DFT results

FeCu$_3$ (space group #139), on the lattice of FeIr3 by HSE03 → net moment 0.9 μB per atom